[DFT-LDA] Nb10C7 (space group C2/m, #12), B as a dilute alloying solute: heat of solution of boron on the carbon sublattice = -0.88 eV, E_sol(B_C) at the solubility limit = 0.62 eV, volume change per B atom substituting for C = 1.8 Å3
[r2SCAN meta-GGA] V3SiC2 (space group P63/mmc, #194), B as a dilute alloying solute: heat of solution of boron on the carbon sublattice = -0.14 eV, E_sol(B_C) at the solubility limit = 0.74 eV, volume change per B atom substituting for C = 4.1 Å3
[r2SCAN meta-GGA] Al3V12C8 (space group P63/mcm, #193), B as a dilute alloying solute: heat of solution of boron on the carbon sublattice = -0.69 eV, E_sol(B_C) at the solubility limit = 0.93 eV, volume change per B atom substituting for C = 1.4 Å3
[r2SCAN meta-GGA] NbTi3C2 (space group R-3m, #166), B as a dilute alloying solute: heat of solution of boron on the carbon sublattice = -1.35 eV, E_sol(B_C) at the solubility limit = 0.46 eV, volume change per B atom substituting for C = 2.3 Å3
[r2SCAN meta-GGA] Ti2V3C4 (space group C2/m), dilute B solute: heat of solution of boron on the carbon sublattice = -0.50 eV, E_sol(B_C) at the solubility limit = 0.90 eV, volume change per B atom substituting for C = 1.5 Å3
[DFT (PBEsol)] Nb4TaC4 (space group I4/m, #87), B as a dilute alloying solute: heat of solution of boron on the carbon sublattice = -0.68 eV, E_sol(B_C) at the solubility limit = 0.55 eV, volume change per B atom substituting for C = 2.3 Å3
[r2SCAN meta-GGA] ZrAl4C4 (space group P-3m1), dilute B solute: heat of solution of boron on the carbon sublattice = 0.87 eV, E_sol(B_C) at the solubility limit = 1.39 eV, volume change per B atom substituting for C = 4.0 Å3
[r2SCAN meta-GGA] Nb2HfC2 (space group Immm, #71), B as a dilute alloying solute: heat of solution of boron on the carbon sublattice = -0.87 eV, E_sol(B_C) at the solubility limit = 0.77 eV, volume change per B atom substituting for C = 2.9 Å3
[r2SCAN meta-GGA] Nb5C2 (space group C2/c), dilute B solute: heat of solution of boron on the carbon sublattice = -0.90 eV, E_sol(B_C) at the solubility limit = 0.88 eV, volume change per B atom substituting for C = 2.6 Å3
[r2SCAN meta-GGA] GaV4C3 (space group P63/mmc, #194), B as a dilute alloying solute: heat of solution of boron on the carbon sublattice = 0.18 eV, E_sol(B_C) at the solubility limit = 0.85 eV, volume change per B atom substituting for C = 1.2 Å3
[r2SCAN meta-GGA] Ti2V2C3 (space group C2/m), dilute B solute: heat of solution of boron on the carbon sublattice = -0.30 eV, E_sol(B_C) at the solubility limit = 1.29 eV, volume change per B atom substituting for C = 2.1 Å3
[r2SCAN meta-GGA] MoTiC2 (space group R-3m, #166), B as a dilute alloying solute: heat of solution of boron on the carbon sublattice = -0.24 eV, E_sol(B_C) at the solubility limit = 0.74 eV, volume change per B atom substituting for C = 1.8 Å3
[r2SCAN meta-GGA] NbZr5C6 (space group C2/m, #12), B as a dilute alloying solute: heat of solution of boron on the carbon sublattice = 0.13 eV, E_sol(B_C) at the solubility limit = 1.07 eV, volume change per B atom substituting for C = 2.6 Å3